Computed values

According to RPBE//rev-vdW-DF2, the reaction cod* → cyclo[CCH2CH2CHCHCH2CH2CH]* + H* on Al-terminated θ-CuAl2(001) (cod: 1,5-cyclooctadiene) has a forward activation barrier from the adsorbed reactant of 1.75 eV and a transition-state energy relative to the gas-phase reactant of 1.46 eV. According to optB88-vdW//rev-vdW-DF2, SiF3_ads → SiF2_ads + F_ads on silicon-terminated CoSi2(111) (remark: the same calculation in rev-vdW-DF2 missed its lab check) has a forward activation barrier from the adsorbed reactant of 0.70 eV. According to rev-vdW-DF2, CHCCHCHCHC* → CHCCH* + CHCHC* on Si-terminated IrSi(011) (lattice parameters b < a < c) (remark: this method missed its lab check) has a forward activation barrier from the adsorbed reactant of 1.35 eV. At the rev-vdW-DF2 level, the reaction Si3H8* → SiH3SiHSiH3* + H* on Si-terminated tetragonal WSi2(112) (remark: this method missed its lab check) shows a forward activation barrier from the adsorbed reactant of 0.31 eV and a transition-state energy relative to the gas-phase reactant of -0.23 eV. According to rev-vdW-DF2, CH3C(C)C(CH2)CH3(a) → CH3C(C)C(CH)CH3(a) + H(a) on the Ru(0001) facet (remark: this method missed its lab check) has a forward activation barrier from the adsorbed reactant of 0.18 eV. At the r2SCAN+rVV10//rev-vdW-DF2 level, the reaction C2H5* → C2H4* + H* on Si-terminated NbSi2(10-12) (remark: the same calculation in rev-vdW-DF2 missed its lab check; the barrier may be too low, as DFT didn't follow the whole path) shows a forward activation barrier from the adsorbed reactant of 1.61 eV. At the optB88-vdW//rev-vdW-DF2 level, the transfer of one hydrogen atom from adsorbed CH2C to the Mo/N-terminated β-Mo2N(001) surface to leave adsorbed CHC (remark: the same calculation in rev-vdW-DF2 missed its lab check; the program warned about an electronic state) shows a forward activation barrier from the adsorbed reactant of 0.80 eV. At the RPBE//rev-vdW-DF2 level, CH3CH2C(O)CHCHCCHCH(a) → CH3CH2C(O)CCHCCHCH(a) + H(a) on the Mo(110) facet shows a forward activation barrier from the adsorbed reactant of 0.36 eV. At the rev-vdW-DF2 level, HCHO(a) → CH2(a) + O(a) on RhAl(110)-Al/Rh (remark: this method missed its lab check) shows a forward activation barrier from the adsorbed reactant of 0.51 eV and a transition-state energy relative to the gas-phase reactant of -0.72 eV. At the optB88-vdW//rev-vdW-DF2 level, SiH2OCH3_ads → SiHOCH3_ads + H_ads on silicon-terminated TaSi2(10-12) (remark: the same calculation in rev-vdW-DF2 missed its lab check; the surface itself rearranges) shows a forward activation barrier from the adsorbed reactant of 0.37 eV. According to r2SCAN+rVV10//rev-vdW-DF2, the reaction Ta((CH3)3CN)(N(CH3)2)3* → Ta((CH3)3CN)(CH3NCH2)(N(CH3)2)2* + H* on N-terminated ε-TaN(10-11) (remark: the same calculation in rev-vdW-DF2 missed its lab check) has a forward activation barrier from the adsorbed reactant of 0.27 eV and a transition-state energy relative to the gas-phase reactant of -4.33 eV. According to optB88-vdW//rev-vdW-DF2, the reaction Ru(dmbd)(CO)2* → Ru(CO)2* + dmbd* on Al-terminated RuAl(100) (dmbd: 2,3-dimethylbutadiene) (remark: the same calculation in rev-vdW-DF2 missed its lab check; the saddle is mainly another motion than the bond's breaking) has a forward activation barrier from the adsorbed reactant of 0.70 eV. At the RPBE//rev-vdW-DF2 level, the dissociation of adsorbed N2 into 2 N adatoms on Ir(111) with NH preadsorbed at 7.8 nm⁻² (periodic surface cell of 1.03 square nanometres) (remark: the layer rearranges into a higher form than its reference, and a lower one may exist; the reactant is unbound in this method, so this means little) shows a forward activation barrier from the adsorbed reactant of 3.84 eV. At the r2SCAN+rVV10//rev-vdW-DF2 level, bond scission in adsorbed HCO yielding CH* + O* on the Ni/Si termination of NiSi(010) (Miller indices for b < a < c) (remark: the same calculation in rev-vdW-DF2 missed its lab check) shows a forward activation barrier from the adsorbed reactant of 1.12 eV. At the RPBE//rev-vdW-DF2 level, CHNH(a) → HCN(a) + H(a) on the Cu(111) facet shows a forward activation barrier from the adsorbed reactant of 1.28 eV. According to r2SCAN+rVV10//rev-vdW-DF2, CH2CH(a) → CH2C(a) + H(a) on the Si-terminated (112) face of the tetragonal polymorph of MoSi2 (remark: the same calculation in rev-vdW-DF2 missed its lab check; the surface itself rearranges) has a forward activation barrier from the adsorbed reactant of 1.08 eV. According to RPBE//rev-vdW-DF2, the reaction CH2N* → HCN* + H* on Si-terminated ZrSi2(021) (axes c < a < b) has a forward activation barrier from the adsorbed reactant of 1.27 eV. At the optB88-vdW//rev-vdW-DF2 level, *SiHCl → *SiCl + *H on C54-TiSi2(111) (Si-terminated) (remark: the same calculation in rev-vdW-DF2 missed its lab check) shows a forward activation barrier from the adsorbed reactant of 0.63 eV. At the rev-vdW-DF2 level, the reaction Ru(CH3C(CH2)C(CH2)CH2)* → Ru* + CH3C(CH2)C(CH2)CH2* on Ru/Si-terminated CsCl-type RuSi(110) (remark: this method missed its lab check; a much lower path may exist; DFT didn't follow the whole path) shows a forward activation barrier from the adsorbed reactant of 2.87 eV. According to r2SCAN+rVV10//rev-vdW-DF2, the reaction Al(C2H5)(Cp)* → Al(Cp)* + C2H5* on Al/Co-terminated CoAl(110) (remark: the same calculation in rev-vdW-DF2 missed its lab check; the slab's lower magnetic state isn't used) has a forward activation barrier from the adsorbed reactant of 1.07 eV. At the rev-vdW-DF2 level, NCCN(a) → CCN(a) + N(a) on the Rh(111) facet (remark: this method missed its lab check) shows a forward activation barrier from the adsorbed reactant of 0.72 eV. At the rev-vdW-DF2 level, the reaction CH3CHNCH3(a) → CH3CNCH3(a) + H(a) on RhSi(011) in the MnP structure with Si termination (axes b < a < c) (remark: this method missed its lab check) shows a forward activation barrier from the adsorbed reactant of 0.73 eV and a transition-state energy relative to the gas-phase reactant of -0.85 eV. At the RPBE//rev-vdW-DF2 level, the surface reaction CH2OH_ads → CH2_ads + OH_ads over Pt(111) shows a forward activation barrier from the adsorbed reactant of 1.51 eV. According to optB88-vdW//rev-vdW-DF2, the reaction NiCp2* → Ni(cyclo[CCHCHCHCH])(Cp)* + H* on Si-terminated NiSi2(111) (remark: the same calculation in rev-vdW-DF2 missed its lab check) has a forward activation barrier from the adsorbed reactant of 1.10 eV and a transition-state energy relative to the gas-phase reactant of -0.15 eV.